Calculated properties

cubic hafnia; AM05; calculated band gap: 3.7 eV; vs experiment: HfO2 (amorphous): band gap 5.7 eV (electron energy loss spectroscopy)